Computed values

When rhenium substituting for zirconium (ReZr) in monoclinic zirconia (net spin 2 μB at charge -1 and 1 μB at charge -2, in a metastable form at charge -2) is calculated with HISS (remark: one charge is never the lowest (negative U)), the configuration coordinate displacement ΔQ for the -1/-2 transition is 2.06 amu^½ Å and the maximum atomic displacement between charge states -1 and -2 is 0.14 Å.
We ran DD-r²SCAN on an interstitial nitrogen atom (N<sub>i</sub>) in β-gallium oxide (space group C2/m) (net spin 0 μB at charge +3 and 1 μB at charge +2, in a metastable form at charge +3) (remark: the same atoms are lower as another defect) and found that its configuration coordinate displacement ΔQ for the +3/+2 transition is 2.93 amu^½ Å and its maximum atomic displacement between charge states +3 and +2 is 0.18 Å.